Calculated properties

formula  system  method  remark  result
gas-phase reaction TiCp(OMe)3 + H2 → TiH(OMe)3 + CpH  -  transition-state theory on ωB97M(2)//PBE0-D3(BJ)  not checked against measurements  log10(k_obs/s⁻¹) under pseudo-first-order conditions, 100 Pa co-reactant, 200 °C -18.7; log10(k_obs/s⁻¹) under pseudo-first-order conditions, 100 Pa co-reactant, 300 °C -14.7; log10(k_obs/s⁻¹) under pseudo-first-order conditions, 100 Pa co-reactant, 400 °C -11.9
InGaZnO4 in a low-density amorphous state at 5.53 g/cm³  O atom (bonded to 1 In and 3 Zn; 2.92 Å from the defect) at an O vacancy (charge +2; the missing O was bonded to 1 In, 1 Ga and 1 Zn; nearest metals Zn at 2.4 Å, In at 2.5 Å, Ga at 2.7 Å, Zn at 3.0 Å and In at 3.2 Å)  LAK on r²SCAN geometries  such values missed their lab check; a learned potential made the glass  electric quadrupole coupling constant C_Q of the O-17 nucleus 2.87 MHz
reaction Al(CH3CH(CH2)CH3)(Cp)* → Al(Cp)* + CH3CH(CH2)CH3* on Al-terminated Al3Ta(110)  -  rev-vdW-DF2  this method missed its lab check; an earlier saddle may be higher  energy barrier for the surface reaction from the adsorbed initial state 0.46 eV
sublimation 1/4 Zn4(dmae)4(Me)4(s) → ZnC5H13NO(g)  molecular crystal, space group P42/n, Z = 2 in the primitive cell  PBE0-D4//rev-vdW-DF2  the same calculation in rev-vdW-DF2 missed its lab check on differences between like compounds  static energy of sublimation ΔE_sub, phonons and molecular vibrations excluded 131.9 kJ/mol; enthalpy of sublimation at 298 K 127.1 kJ/mol